DFT results

Q: What does transition-state theory on rev-vdW-DF2//r2SCAN+rVV10 (no better than guessing on published processes) give for the initial uptake of Co(CO)3(NO) with no inhibitor on bare TiN(100) versus amorphous SiO2 with 4.1 OH per nm² (precursor at 10 Pa) (remark: this method missed its lab check on sticking probabilities; first steps on ideal surfaces, not a film's selectivity; one patch of a glass that a learned potential made; the slab has a lower form; this approach missed its lab check on selectivity; uptake on TiN(100) may be too high)?
A: The decimal log of the ratio of uptake rates on TiN(100) and on SiO₂ at 150 °C is 15.1, the decimal log of the ratio of uptake rates on TiN(100) and on SiO₂ at 250 °C is 12.9 and the decimal log of the ratio of uptake rates on TiN(100) and on SiO₂ at 350 °C is 11.3.